DFT results

We ran DFT-PBEsol on the (11-20) surface plane of Zr4RuAlC2 (space group P-6m2) (thickness t = 4.9 Å) and found that its work function φ is 3.5 eV.
When the (110) surface plane of HfZr2Ti2N5 (space group I4mm) (thickness t = 8.9 Å) is calculated with DFT (r2SCAN), the work function φ is 2.1 eV.
We ran DFT-PBEsol on a (10-11) film of Nb6Ni7 (ca. 8 Å thick) and found that its work function φ is 4.2 eV.
We ran DFT-PBEsol on the (110) surface plane of Ir3Ni7 (space group C2/m) (thickness t = 10.4 Å) and found that its work function φ is 5.0 eV.